Relaxed structures from a DFT study of Ru(acac)2(CO)2 adsorbed on Ru(0001) precovered with 5.0 O per nm²

They can include metastable forms and reference structures, such as a clean host or a free molecule. Learned potentials proposed many of the starting structures, and made any amorphous part.

A slab (C12H14O14Ru101), relaxed in rev-vdW-DF2 with the first 50 atoms held:
141
Lattice="13.5531 0 0 -6.7765 11.7373 0 0 0 27.5" pbc="T T F"
Ru 0 1.565 6
Ru 2.711 1.565 6
Ru 5.421 1.565 6
Ru 8.132 1.565 6
Ru 10.842 1.565 6
Ru -1.355 3.912 6
Ru 1.355 3.912 6
Ru 4.066 3.912 6
Ru 6.777 3.912 6
Ru 9.487 3.912 6
Ru -2.711 6.26 6
Ru 0 6.26 6
Ru 2.711 6.26 6
Ru 5.421 6.26 6
Ru 8.132 6.26 6
Ru -4.066 8.607 6
Ru -1.355 8.607 6
Ru 1.355 8.607 6
Ru 4.066 8.607 6
Ru 6.776 8.607 6
Ru -5.421 10.955 6
Ru -2.711 10.955 6
Ru 0 10.955 6
Ru 2.711 10.955 6
Ru 5.421 10.955 6
Ru 1.355 0.782 8.138
Ru 4.066 0.782 8.138
Ru 6.777 0.782 8.138
Ru 9.487 0.782 8.138
Ru 12.198 0.782 8.138
Ru 0 3.13 8.138
Ru 2.711 3.13 8.138
Ru 5.421 3.13 8.138
Ru 8.132 3.13 8.138
Ru 10.843 3.13 8.138
Ru -1.355 5.477 8.138
Ru 1.355 5.477 8.138
Ru 4.066 5.477 8.138
Ru 6.777 5.477 8.138
Ru 9.487 5.477 8.138
Ru -2.711 7.825 8.138
Ru 0 7.825 8.138
Ru 2.711 7.825 8.138
Ru 5.421 7.825 8.138
Ru 8.132 7.825 8.138
Ru -4.066 10.172 8.138
Ru -1.355 10.172 8.138
Ru 1.355 10.172 8.138
Ru 4.066 10.172 8.138
Ru 6.777 10.172 8.138
Ru 8.124 6.25 10.243
Ru -2.704 10.963 10.242
Ru -0.007 1.556 10.253
Ru 2.715 1.557 10.283
Ru 5.416 1.57 10.278
Ru 8.132 1.567 10.257
Ru 10.85 1.555 10.295
Ru -1.344 3.907 10.289
Ru 1.348 3.913 10.3
Ru 4.09 3.912 10.273
Ru 6.779 3.92 10.268
Ru 9.489 3.934 10.286
Ru 5.425 6.237 10.295
Ru -2.723 6.253 10.259
Ru 0.008 6.253 10.297
Ru 2.713 6.266 10.256
Ru -4.056 8.6 10.329
Ru -1.361 8.611 10.252
Ru 1.38 8.597 10.296
Ru 4.055 8.612 10.262
Ru 6.786 8.608 10.296
Ru -0.017 10.937 10.282
Ru -5.419 10.955 10.299
Ru 2.726 10.959 10.306
Ru 5.405 10.966 10.255
Ru 6.761 0.756 12.302
Ru 2.738 3.105 12.338
Ru 8.135 3.143 12.338
Ru 10.827 3.127 12.318
Ru 1.377 0.796 12.367
Ru 4.033 0.771 12.353
Ru 9.467 0.814 12.411
Ru 12.175 0.774 12.423
Ru 0.008 3.214 12.396
Ru -1.291 5.408 12.4
Ru 1.274 5.428 12.401
Ru 4.133 5.441 12.377
Ru 6.697 5.478 12.389
Ru 9.493 5.459 12.401
Ru 0.018 7.845 12.355
Ru 2.674 7.811 12.43
Ru 5.43 7.811 12.371
Ru 8.106 7.905 12.403
Ru -4.152 10.143 12.41
Ru -1.344 10.137 12.406
Ru 6.864 10.123 12.416
Ru 1.358 10.163 12.371
Ru 4.072 10.179 12.428
Ru 5.452 3.097 12.505
Ru -2.681 7.806 12.45
O 0.046 1.649 13.6
O 2.689 6.128 13.584
O -2.644 6.15 13.644
O 8.047 6.293 13.586
O 4.08 8.568 13.639
O 5.494 10.92 13.644
O -2.783 10.975 13.611
O -1.258 8.591 13.694
C 4.49 3.005 14.178
H 1.145 9.539 14.171
O 6.825 0.576 14.387
C 8.081 0.083 14.451
O 8.08 3.108 14.452
C 9.225 0.94 14.601
C 9.198 2.373 14.598
O 3.335 3.142 14.55
H 10.402 4.152 14.945
C 1.404 10.395 14.905
H 10.124 0.487 15.029
H 11.304 2.595 15.113
Ru 6.211 2.453 15.233
C 10.338 3.101 15.259
H 2.402 10.146 15.286
H 0.618 10.216 15.659
O 4.694 1.355 16.052
C 5.863 4.05 16.076
H -3.123 10.573 16.131
H 10.109 3.102 16.342
O 5.686 5.051 16.629
O 7.467 1.834 16.758
C 4.865 0.398 16.885
H 2.748 0.089 16.99
C -3.105 11.233 17.015
C 6.029 0.14 17.635
C 7.214 0.877 17.581
H 9.254 0.335 17.945
H -3.066 10.619 17.922
H -0.795 11.06 18.352
C 8.345 0.564 18.523
H 8.568 1.452 19.133
H 1.337 11.459 19.183

A slab (C12H14O14Ru101), relaxed in rev-vdW-DF2 with the first 50 atoms held:
141
Lattice="13.5531 0 0 -6.7765 11.7373 0 0 0 27.5" pbc="T T F"
Ru 0 1.565 6
Ru 2.711 1.565 6
Ru 5.421 1.565 6
Ru 8.132 1.565 6
Ru 10.842 1.565 6
Ru -1.355 3.912 6
Ru 1.355 3.912 6
Ru 4.066 3.912 6
Ru 6.777 3.912 6
Ru 9.487 3.912 6
Ru -2.711 6.26 6
Ru 0 6.26 6
Ru 2.711 6.26 6
Ru 5.421 6.26 6
Ru 8.132 6.26 6
Ru -4.066 8.607 6
Ru -1.355 8.607 6
Ru 1.355 8.607 6
Ru 4.066 8.607 6
Ru 6.776 8.607 6
Ru -5.421 10.955 6
Ru -2.711 10.955 6
Ru 0 10.955 6
Ru 2.711 10.955 6
Ru 5.421 10.955 6
Ru 1.355 0.782 8.138
Ru 4.066 0.782 8.138
Ru 6.777 0.782 8.138
Ru 9.487 0.782 8.138
Ru 12.198 0.782 8.138
Ru 0 3.13 8.138
Ru 2.711 3.13 8.138
Ru 5.421 3.13 8.138
Ru 8.132 3.13 8.138
Ru 10.843 3.13 8.138
Ru -1.355 5.477 8.138
Ru 1.355 5.477 8.138
Ru 4.066 5.477 8.138
Ru 6.777 5.477 8.138
Ru 9.487 5.477 8.138
Ru -2.711 7.825 8.138
Ru 0 7.825 8.138
Ru 2.711 7.825 8.138
Ru 5.421 7.825 8.138
Ru 8.132 7.825 8.138
Ru -4.066 10.172 8.138
Ru -1.355 10.172 8.138
Ru 1.355 10.172 8.138
Ru 4.066 10.172 8.138
Ru 6.777 10.172 8.138
Ru 2.719 6.25 10.25
Ru -2.706 10.969 10.242
Ru 5.407 10.961 10.243
Ru 10.85 1.55 10.304
Ru -0.012 1.554 10.254
Ru 2.715 1.563 10.284
Ru 5.414 1.563 10.276
Ru 8.13 1.571 10.262
Ru -1.343 3.905 10.289
Ru 1.345 3.911 10.297
Ru 4.09 3.923 10.288
Ru 6.781 3.924 10.279
Ru 9.492 3.927 10.281
Ru 5.421 6.235 10.262
Ru 8.128 6.249 10.253
Ru -2.719 6.255 10.259
Ru 0.01 6.255 10.297
Ru -4.048 8.604 10.325
Ru -1.362 8.614 10.251
Ru 1.371 8.6 10.278
Ru 4.058 8.616 10.295
Ru 6.786 8.615 10.296
Ru -5.424 10.95 10.301
Ru -0.01 10.937 10.285
Ru 2.717 10.96 10.289
Ru 6.766 0.757 12.312
Ru 2.743 3.126 12.341
Ru 10.826 3.122 12.32
Ru 8.135 3.156 12.349
Ru 0.006 7.856 12.35
Ru 1.377 0.792 12.372
Ru 4.029 0.781 12.355
Ru 9.455 0.81 12.419
Ru 12.175 0.779 12.433
Ru 0.006 3.209 12.4
Ru -1.28 5.409 12.395
Ru 1.271 5.442 12.394
Ru 4.087 5.473 12.407
Ru 6.769 5.478 12.428
Ru 9.488 5.461 12.393
Ru -2.68 7.813 12.445
Ru 2.685 7.882 12.379
Ru 5.415 7.859 12.376
Ru 8.151 7.919 12.412
Ru 1.398 10.141 12.356
Ru 4.043 10.115 12.384
Ru 6.838 10.094 12.408
Ru -4.158 10.158 12.41
Ru -1.347 10.154 12.409
Ru 5.446 3.064 12.501
O 0.058 1.632 13.607
O -2.632 6.144 13.627
O 2.612 6.277 13.574
O 5.411 6.327 13.644
O 8.15 6.326 13.615
O 5.42 10.848 13.617
O -2.794 10.994 13.616
O -1.268 8.601 13.688
C 4.488 2.994 14.18
H 1.025 9.679 14.329
O 6.849 0.625 14.402
C 8.114 0.159 14.492
O 3.328 3.132 14.543
O 8.057 3.17 14.46
C 9.244 1.029 14.615
C 9.193 2.464 14.599
H 10.152 0.594 15.042
H 10.322 4.279 14.996
C 1.439 10.488 15.005
H 11.304 2.765 15.065
Ru 6.202 2.489 15.242
C 10.318 3.215 15.262
H 2.466 10.211 15.271
H 0.766 10.399 15.877
O 4.707 1.374 16.073
C 5.823 4.08 16.094
H -3.092 10.614 16.241
H 10.127 3.148 16.351
O 5.626 5.062 16.669
O 7.473 1.919 16.773
C 4.883 0.468 16.959
H 2.773 0.13 17.093
C -3.072 11.286 17.115
C 6.036 0.278 17.745
C 7.217 1.019 17.656
H -3.015 10.688 18.031
H 9.257 0.52 18.075
H -0.789 11.244 18.512
C 8.341 0.778 18.628
H 8.549 1.707 19.18
H 1.332 11.717 19.34

A slab (C12H14O14Ru101), relaxed in rev-vdW-DF2 with the first 50 atoms held:
141
Lattice="13.5531 0 0 -6.7765 11.7373 0 0 0 27.5" pbc="T T F"
Ru 0 1.565 6
Ru 2.711 1.565 6
Ru 5.421 1.565 6
Ru 8.132 1.565 6
Ru 10.842 1.565 6
Ru -1.355 3.912 6
Ru 1.355 3.912 6
Ru 4.066 3.912 6
Ru 6.777 3.912 6
Ru 9.487 3.912 6
Ru -2.711 6.26 6
Ru 0 6.26 6
Ru 2.711 6.26 6
Ru 5.421 6.26 6
Ru 8.132 6.26 6
Ru -4.066 8.607 6
Ru -1.355 8.607 6
Ru 1.355 8.607 6
Ru 4.066 8.607 6
Ru 6.776 8.607 6
Ru -5.421 10.955 6
Ru -2.711 10.955 6
Ru 0 10.955 6
Ru 2.711 10.955 6
Ru 5.421 10.955 6
Ru 1.355 0.782 8.138
Ru 4.066 0.782 8.138
Ru 6.777 0.782 8.138
Ru 9.487 0.782 8.138
Ru 12.198 0.782 8.138
Ru 0 3.13 8.138
Ru 2.711 3.13 8.138
Ru 5.421 3.13 8.138
Ru 8.132 3.13 8.138
Ru 10.843 3.13 8.138
Ru -1.355 5.477 8.138
Ru 1.355 5.477 8.138
Ru 4.066 5.477 8.138
Ru 6.777 5.477 8.138
Ru 9.487 5.477 8.138
Ru -2.711 7.825 8.138
Ru 0 7.825 8.138
Ru 2.711 7.825 8.138
Ru 5.421 7.825 8.138
Ru 8.132 7.825 8.138
Ru -4.066 10.172 8.138
Ru -1.355 10.172 8.138
Ru 1.355 10.172 8.138
Ru 4.066 10.172 8.138
Ru 6.777 10.172 8.138
Ru -0.009 1.561 10.248
Ru 2.723 6.259 10.237
Ru -2.707 10.966 10.242
Ru 2.71 1.555 10.279
Ru 5.409 1.568 10.279
Ru 8.126 1.566 10.259
Ru 10.847 1.553 10.297
Ru -1.341 3.907 10.29
Ru 1.346 3.917 10.303
Ru 4.09 3.923 10.279
Ru 6.78 3.912 10.26
Ru 9.49 3.932 10.283
Ru 5.42 6.234 10.294
Ru -2.717 6.255 10.252
Ru 0.013 6.254 10.301
Ru 8.132 6.262 10.255
Ru -4.062 8.596 10.343
Ru -1.364 8.612 10.251
Ru 1.377 8.596 10.285
Ru 4.053 8.615 10.292
Ru 6.791 8.616 10.259
Ru -5.436 10.948 10.305
Ru -0.015 10.931 10.286
Ru 2.71 10.964 10.286
Ru 5.416 10.962 10.257
Ru 6.757 0.753 12.31
Ru 2.737 3.112 12.335
Ru 8.137 3.145 12.335
Ru 10.828 3.125 12.318
Ru -0.003 7.855 12.349
Ru 1.365 0.784 12.373
Ru 4.024 0.767 12.352
Ru 9.457 0.815 12.408
Ru 12.171 0.791 12.418
Ru 0.01 3.217 12.404
Ru -1.285 5.411 12.401
Ru 1.278 5.443 12.405
Ru 6.709 5.438 12.388
Ru 4.148 5.484 12.382
Ru 9.505 5.452 12.389
Ru 5.409 7.821 12.373
Ru 2.734 7.872 12.383
Ru 1.391 10.131 12.365
Ru 4.013 10.146 12.383
Ru -4.114 10.181 12.397
Ru -1.359 10.152 12.411
Ru 5.443 3.102 12.498
Ru -2.701 7.8 12.455
Ru 8.137 7.855 12.458
Ru 6.813 10.143 12.463
O 0.059 1.641 13.611
O 2.7 6.241 13.554
O 8.075 6.172 13.606
O 5.332 10.931 13.635
O -2.774 10.996 13.647
O -2.634 6.148 13.651
O -1.275 8.595 13.687
O 6.713 8.558 13.691
C 4.476 3.018 14.17
H 1.032 9.641 14.279
O 6.824 0.618 14.4
O 8.06 3.149 14.449
C 8.082 0.138 14.482
O 3.319 3.159 14.54
C 9.223 0.996 14.605
C 9.186 2.431 14.596
H 10.128 0.55 15.029
H 10.342 4.232 14.976
C 1.4 10.462 14.978
H 11.298 2.7 15.072
Ru 6.195 2.496 15.235
C 10.319 3.171 15.255
H 2.416 10.194 15.289
H 0.682 10.347 15.81
O 4.684 1.404 16.069
C 5.834 4.099 16.064
H -3.152 10.651 16.203
H 10.119 3.124 16.344
O 5.646 5.102 16.608
O 7.457 1.901 16.765
C 4.851 0.476 16.934
H 2.735 0.173 17.069
C -3.119 11.314 17.084
C 7.198 0.977 17.623
C 6.01 0.247 17.701
H 9.234 0.437 18.008
H -3.071 10.705 17.994
H -0.819 11.194 18.448
C 8.327 0.694 18.577
H 8.555 1.603 19.153
H 1.313 11.615 19.268

A slab (C12H14O14Ru101), relaxed in rev-vdW-DF2 with the first 50 atoms held:
141
Lattice="13.5531 0 0 -6.7765 11.7373 0 0 0 27.5" pbc="T T F"
Ru 0 1.565 6
Ru 2.711 1.565 6
Ru 5.421 1.565 6
Ru 8.132 1.565 6
Ru 10.842 1.565 6
Ru -1.355 3.912 6
Ru 1.355 3.912 6
Ru 4.066 3.912 6
Ru 6.777 3.912 6
Ru 9.487 3.912 6
Ru -2.711 6.26 6
Ru 0 6.26 6
Ru 2.711 6.26 6
Ru 5.421 6.26 6
Ru 8.132 6.26 6
Ru -4.066 8.607 6
Ru -1.355 8.607 6
Ru 1.355 8.607 6
Ru 4.066 8.607 6
Ru 6.776 8.607 6
Ru -5.421 10.955 6
Ru -2.711 10.955 6
Ru 0 10.955 6
Ru 2.711 10.955 6
Ru 5.421 10.955 6
Ru 1.355 0.782 8.138
Ru 4.066 0.782 8.138
Ru 6.777 0.782 8.138
Ru 9.487 0.782 8.138
Ru 12.198 0.782 8.138
Ru 0 3.13 8.138
Ru 2.711 3.13 8.138
Ru 5.421 3.13 8.138
Ru 8.132 3.13 8.138
Ru 10.843 3.13 8.138
Ru -1.355 5.477 8.138
Ru 1.355 5.477 8.138
Ru 4.066 5.477 8.138
Ru 6.777 5.477 8.138
Ru 9.487 5.477 8.138
Ru -2.711 7.825 8.138
Ru 0 7.825 8.138
Ru 2.711 7.825 8.138
Ru 5.421 7.825 8.138
Ru 8.132 7.825 8.138
Ru -4.066 10.172 8.138
Ru -1.355 10.172 8.138
Ru 1.355 10.172 8.138
Ru 4.066 10.172 8.138
Ru 6.777 10.172 8.138
Ru -0.016 1.56 10.246
Ru 0.008 6.251 10.243
Ru -2.723 10.966 10.249
Ru 5.411 10.966 10.244
Ru 2.715 1.565 10.276
Ru 5.412 1.559 10.281
Ru 8.135 1.57 10.266
Ru 10.852 1.55 10.308
Ru -1.349 3.914 10.286
Ru 1.351 3.922 10.31
Ru 4.087 3.921 10.282
Ru 6.786 3.922 10.277
Ru 9.494 3.912 10.265
Ru -2.704 6.248 10.289
Ru 2.709 6.243 10.26
Ru 5.423 6.236 10.258
Ru 8.123 6.259 10.259
Ru -4.072 8.618 10.259
Ru -1.352 8.613 10.292
Ru 1.352 8.598 10.291
Ru 4.067 8.62 10.291
Ru 6.798 8.607 10.301
Ru -5.413 10.945 10.314
Ru 0.003 10.944 10.273
Ru 2.714 10.951 10.293
Ru 6.785 0.771 12.31
Ru 2.736 3.13 12.345
Ru 8.131 3.149 12.346
Ru 10.849 3.177 12.335
Ru 1.385 0.788 12.374
Ru 4.036 0.79 12.361
Ru 9.464 0.797 12.422
Ru 12.19 0.789 12.44
Ru 0.01 3.132 12.369
Ru -1.431 5.448 12.385
Ru 1.332 5.441 12.439
Ru 9.556 5.436 12.365
Ru 4.075 5.481 12.417
Ru 6.752 5.459 12.41
Ru -2.696 7.817 12.37
Ru 5.442 7.846 12.37
Ru -0.057 7.906 12.386
Ru 2.723 7.903 12.389
Ru -1.28 10.136 12.38
Ru 1.363 10.1 12.357
Ru 4.048 10.117 12.384
Ru 6.787 10.122 12.39
Ru 5.456 3.067 12.496
Ru 8.14 7.879 12.455
Ru -4.108 10.202 12.468
O 0.074 1.608 13.647
O 8.212 6.185 13.589
O -0.116 6.3 13.592
O 2.688 6.33 13.605
O 5.393 10.868 13.64
O -2.608 10.995 13.61
O 5.422 6.323 13.651
O -3.99 8.595 13.676
C 4.488 2.993 14.169
O 6.885 0.633 14.397
C 8.159 0.189 14.512
O 3.33 3.135 14.537
O 8.049 3.189 14.456
H 0.999 9.746 14.47
C 9.274 1.075 14.62
C 9.199 2.51 14.605
H 10.189 0.656 15.049
H 11.296 2.875 15.098
H 10.256 4.347 15.058
C 1.495 10.542 15.086
Ru 6.201 2.488 15.236
C 10.292 3.278 15.301
H 2.535 10.246 15.269
O 4.702 1.363 16.044
H 0.912 10.524 16.026
C 5.809 4.073 16.093
H -3.128 10.628 16.221
H 10.094 3.171 16.386
O 5.606 5.051 16.672
O 7.457 1.916 16.778
C 4.858 0.474 16.949
H 2.746 0.147 17.076
C -3.103 11.298 17.097
C 7.183 1.03 17.671
C 5.996 0.299 17.759
H -3.052 10.696 18.012
H 9.213 0.511 18.113
H -0.842 11.278 18.538
C 8.296 0.79 18.655
H 8.512 1.724 19.196
H 8.048 0.004 19.377

A slab (C12H14O14Ru101), relaxed in rev-vdW-DF2 with the first 50 atoms held:
141
Lattice="13.5531 0 0 -6.7765 11.7373 0 0 0 27.5" pbc="T T F"
Ru 0 1.565 6
Ru 2.711 1.565 6
Ru 5.421 1.565 6
Ru 8.132 1.565 6
Ru 10.842 1.565 6
Ru -1.355 3.912 6
Ru 1.355 3.912 6
Ru 4.066 3.912 6
Ru 6.777 3.912 6
Ru 9.487 3.912 6
Ru -2.711 6.26 6
Ru 0 6.26 6
Ru 2.711 6.26 6
Ru 5.421 6.26 6
Ru 8.132 6.26 6
Ru -4.066 8.607 6
Ru -1.355 8.607 6
Ru 1.355 8.607 6
Ru 4.066 8.607 6
Ru 6.776 8.607 6
Ru -5.421 10.955 6
Ru -2.711 10.955 6
Ru 0 10.955 6
Ru 2.711 10.955 6
Ru 5.421 10.955 6
Ru 1.355 0.782 8.138
Ru 4.066 0.782 8.138
Ru 6.777 0.782 8.138
Ru 9.487 0.782 8.138
Ru 12.198 0.782 8.138
Ru 0 3.13 8.138
Ru 2.711 3.13 8.138
Ru 5.421 3.13 8.138
Ru 8.132 3.13 8.138
Ru 10.843 3.13 8.138
Ru -1.355 5.477 8.138
Ru 1.355 5.477 8.138
Ru 4.066 5.477 8.138
Ru 6.777 5.477 8.138
Ru 9.487 5.477 8.138
Ru -2.711 7.825 8.138
Ru 0 7.825 8.138
Ru 2.711 7.825 8.138
Ru 5.421 7.825 8.138
Ru 8.132 7.825 8.138
Ru -4.066 10.172 8.138
Ru -1.355 10.172 8.138
Ru 1.355 10.172 8.138
Ru 4.066 10.172 8.138
Ru 6.777 10.172 8.138
Ru 0.005 1.562 10.239
Ru 8.147 6.245 10.248
Ru -2.713 10.961 10.234
Ru 2.721 1.541 10.307
Ru 5.419 1.549 10.267
Ru 8.13 1.558 10.255
Ru 10.849 1.551 10.305
Ru -1.339 3.914 10.304
Ru 1.343 3.923 10.292
Ru 4.077 3.924 10.28
Ru 6.777 3.917 10.3
Ru 9.495 3.932 10.321
Ru -2.715 6.247 10.258
Ru 0.003 6.244 10.288
Ru 2.71 6.276 10.253
Ru 5.426 6.256 10.303
Ru -4.066 8.611 10.306
Ru -1.36 8.621 10.282
Ru 1.379 8.597 10.281
Ru 4.055 8.602 10.255
Ru 6.781 8.593 10.282
Ru -5.403 10.959 10.286
Ru -0.011 10.974 10.305
Ru 2.724 10.962 10.282
Ru 5.413 10.963 10.291
Ru 2.726 3.109 12.313
Ru 0.022 7.889 12.319
Ru 1.3 10.147 12.325
Ru 6.842 10.139 12.323
Ru 9.568 0.738 12.392
Ru 12.137 0.73 12.394
Ru 1.392 0.766 12.378
Ru 4.021 0.795 12.446
Ru 6.795 0.772 12.438
Ru 10.847 3.141 12.388
Ru 0.021 3.212 12.39
Ru 5.4 3.22 12.4
Ru 8.167 3.165 12.378
Ru -1.267 5.439 12.397
Ru 1.295 5.432 12.401
Ru 4.136 5.412 12.402
Ru 6.706 5.444 12.399
Ru 9.467 5.434 12.443
Ru 5.451 7.84 12.376
Ru -2.681 7.853 12.371
Ru 2.669 7.852 12.447
Ru 8.098 7.912 12.401
Ru -4.127 10.122 12.406
Ru -1.282 10.099 12.406
Ru 4.073 10.254 12.399
O -0.011 1.572 13.555
O 8.246 1.592 13.599
O 5.404 1.659 13.618
O 2.711 6.155 13.582
O -2.634 6.287 13.571
O 8.04 6.319 13.595
O 4.127 8.677 13.602
O -2.702 10.834 13.593
H 11.551 0.37 15.15
H -1.425 2.632 15.091
H -0.476 4.816 15.065
C 11.156 2.986 15.437
H 3.046 11.661 15.376
O 6.296 4.64 15.511
C 10.656 0.526 15.765
H -1.365 6.202 15.796
C 10.256 1.971 15.872
C -2.426 4.335 15.903
C -1.151 5.13 15.874
C 7.225 4.389 16.149
O 9.149 2.167 16.465
O 10.149 4.928 16.462
H 10.864 0.166 16.788
H -0.636 4.948 16.834
Ru 8.579 3.944 17.357
O 7.215 2.758 18.329
C 8.121 5.459 18.342
O 10.086 3.407 18.679
H 6.108 0.398 18.849
O 7.849 6.398 18.957
C 7.532 1.934 19.258
C 9.957 2.508 19.584
C 6.392 1.048 19.69
H 12.018 1.941 19.677
H 5.515 1.666 19.93
C 8.787 1.792 19.875
C 11.213 2.233 20.369
H 6.653 0.427 20.554
H 8.856 1.047 20.665
H 11.54 3.157 20.868
H 11.075 1.446 21.118
